First-principles data

r2SCAN predicts that Cu substituting for Ni (4-fold site) in Sr2RhNi3Sb4 (space group C222) (1 in 9) has a lattice parameter c of 10.22 Å, an average nearest-neighbor distance at the 4-coordinate dopant site of 2.681 Å and a volume change per atom of 0.510 %.